formula	symmetry	case	method	remark	top optical phonon [cm-1]
YCu3As2	P-3m1	on the lattice of YCu3P2	PBEsol	without LO-TO splitting	267